Calculated properties

When an O atom (bonded to 3 Ga; 2.75 Å from the defect) at an O vacancy holding two H (charge +2; as one H on metal and a hydroxyl; the missing O was bonded to 3 Ga; nearest metals Ga at 1.7 Å, Ga at 2.1 Å, Ga at 2.9 Å, Ga at 3.3 Å and Ga at 3.4 Å) in Ga2O3 (amorphous) is calculated with DFT-r2SCAN (remark: not checked against measurements; a learned potential made the glass; without the cell's charged background, about 0.2 eV higher per unit of positive charge; with the core hole its sign may differ), the O 1s binding energy shift without final-state effects, relative to the O average in the defect-free film is 0.35 eV and the initial-state O 1s core-level binding energy shift relative to the same atom in the defect-free structure is 0.20 eV.

We ran DFT-r2SCAN on an O atom (bonded to 3 Ga; 3.68 Å from the defect) at an O vacancy with one H 2.9 Å away (charge -1; as H on metal; the missing O was bonded to 3 Ga; the metals nearest to the vacant site are Ga at 1.6 Å, Ga at 1.6 Å, Ga at 2.1 Å, Ga at 3.4 Å and Ga at 3.4 Å) in amorphous Ga-Zn-O with Ga:Zn = 5:1 (remark: not checked against measurements; a learned potential made the glass; metals trap two of the electrons; without the cell's charged background, about 0.2 eV higher per unit of positive charge; with the core hole its sign may differ) and found that its O 1s binding energy shift without final-state effects, relative to the O average in the defect-free film is -0.01 eV and its initial-state O 1s core-level binding energy shift relative to the same atom in the defect-free structure is 0.04 eV.

When an O atom (bonded to 2 In and 1 Ga; 3.26 Å from the defect) at interstitial H (charge +1; as a hydroxyl; nearest metals Ga at 2.4 Å, Ga at 2.4 Å, Ga at 2.8 Å, Zn at 3.0 Å and Ga at 3.1 Å) in amorphous In-Ga-Zn oxide (In:Ga:Zn = 1:4:1) is calculated with DFT-r2SCAN (remark: not checked against measurements; a learned potential made the glass; without the cell's charged background, about 0.2 eV higher per unit of positive charge; with the core hole its sign may differ), the O 1s binding energy shift without final-state effects, relative to the O average in the defect-free film is 0.22 eV and the initial-state O 1s core-level binding energy shift relative to the same atom in the defect-free structure is 0.02 eV.

When an O atom (bonded to 3 In; 2.76 Å from the defect) at interstitial H (charge -1; as a hydroxyl; nearest metals Ga at 2.5 Å, In at 2.7 Å, In at 2.8 Å, In at 3.0 Å and In at 3.1 Å) in amorphous In-Ga-O with In:Ga = 2:1 is calculated with DFT-r2SCAN (remark: not checked against measurements; a learned potential made the glass; it may ionize in a larger cell; metals trap two of the electrons, and in HSE06 such forms are almost never as stable as charge +1; includes a lasting rearrangement of the glass; without the cell's charged background, about 0.2 eV higher per unit of positive charge; with the core hole its sign may differ), the O 1s binding energy shift without final-state effects, relative to the O average in the defect-free film is -0.47 eV and the initial-state O 1s core-level binding energy shift relative to the same atom in the defect-free structure is -0.35 eV.

We ran DFT-r2SCAN on an O atom (bonded to 3 Ga; to 3 Ga and 1 Zn without the defect; 2.04 Å from the defect) at interstitial H (charge +1; as a hydroxyl; nearest metals Ga at 2.3 Å, Zn at 2.5 Å, Zn at 2.5 Å, Ga at 2.9 Å and Ga at 3.1 Å) in amorphous Ga-Zn-O with Ga:Zn = 2:1 (remark: not checked against measurements; a learned potential made the glass; without the cell's charged background, about 0.2 eV higher per unit of positive charge; with the core hole its sign may differ) and found that its O 1s binding energy shift without final-state effects, relative to the O average in the defect-free film is -0.17 eV and its initial-state O 1s core-level binding energy shift relative to the same atom in the defect-free structure is 0.33 eV.

When an O atom (bonded to 3 Ga; 3.08 Å from the defect) at an O vacancy holding one H (charge +1; as H on metal; the missing O was bonded to 3 In and 1 Ga; nearest metals In at 2.1 Å, In at 2.1 Å, Ga at 2.4 Å, In at 2.6 Å and In at 3.6 Å) in amorphous In-Ga oxide (In:Ga = 3:1) is calculated with DFT-r2SCAN (remark: not checked against measurements; a learned potential made the glass; without the cell's charged background, about 0.2 eV higher per unit of positive charge; with the core hole its sign may differ), the O 1s binding energy shift without final-state effects, relative to the O average in the defect-free film is -0.23 eV and the initial-state O 1s core-level binding energy shift relative to the same atom in the defect-free structure is 0.02 eV.

We ran DFT-r2SCAN on an O atom (bonded to 4 In; 3.13 Å from the defect) at an O vacancy (charge 0; the missing O was bonded to 2 In and 1 Ga; nearest metals In at 1.4 Å, Ga at 1.8 Å, In at 2.9 Å, In at 3.3 Å and Zn at 3.5 Å) in amorphous multicomponent oxide with In, Ga and Zn cations in a mole ratio of 3:1:1 (remark: not checked against measurements; a learned potential made the glass; includes a lasting rearrangement of the glass; with the core hole its sign may differ) and found that its O 1s binding energy shift without final-state effects, relative to the O average in the defect-free film is 0.81 eV and its initial-state O 1s core-level binding energy shift relative to the same atom in the defect-free structure is 0.11 eV.

When an O atom (bonded to 4 In; 3.02 Å from the defect) at interstitial H (charge -1; as H on metal; nearest metals Zn at 1.6 Å, Zn at 1.7 Å, In at 2.9 Å, In at 3.3 Å and Zn at 3.6 Å) in amorphous In-Zn-O with In:Zn = 2:1 is calculated with DFT-r2SCAN (remark: not checked against measurements; a learned potential made the glass; usually not the lowest form at this charge; includes a lasting rearrangement of the glass; without the cell's charged background, about 0.2 eV higher per unit of positive charge; with the core hole its sign may differ), the O 1s binding energy shift without final-state effects, relative to the O average in the defect-free film is -0.15 eV and the initial-state O 1s core-level binding energy shift relative to the same atom in the defect-free structure is 0.10 eV.